Calculated properties

formula & space group & case & method & remark & result \\
\hline
Hf$_3$TiIn(001) surface & #63 & 8.7 Å film & PBEsol & - & density of states within about 0.2 eV of the Fermi level 1.147 states/eV per atom \\
BaBi$_2$O$_6$ & #162 & S$_{\mathrm{O}}$ center, 1 in 18 & MACE-MPA-0 (machine-learned potential) & - & substitution energy 1.67 eV \\
MgZnGa & #187 & - & PET-OMat-S (machine-learned potential) & without LO-TO splitting & highest zone-center phonon 197 cm-1 \\
Ga$_4$AlP$_3$Sb$_2$ & #8 & - & LDA & - & hole mass (harmonic mean over directions) 0.121 m_e \\